Simulation summary

crystal; system; theory; remark; result
Ru(0001) (clean surface); "C atom (bonded to 3 H and C; C-C 1.53 Å) of intact adsorbed AlEt3, coverage 0.99 × 10¹⁴ cm⁻²"; r2SCAN ΔSCF on r2SCAN+rVV10 geometries; "its lab check passed, but had no case like this; partly dissociated, with a bond stretched by over 18%"; C 1s core-level binding energy (CLBE, Fermi-level reference, aligned to one measured peak) 284.40 eV
hydroxylated α-cristobalite SiO₂(101) (single silanols, 4.9 OH/nm²); "C atom (in C2H5Zn; bonded to 2 H, C and Zn) of the adsorbed product of the step O-SiMe3* + ZnEt2 → O-ZnEt* + SiMe3Et (earlier: SiMe3(NMe2) binds at O-H and loses NMe2 as HNMe2), coverage 0.61 × 10¹⁴ cm⁻²"; PBEsol ΔSCF on r2SCAN+rVV10 geometries; "its lab check passed, but had no case like this; the product may have lower forms"; C 1s binding energy (referenced to the vacuum level of the adsorbate-free surface, calibrated to one measured line) 289.85 eV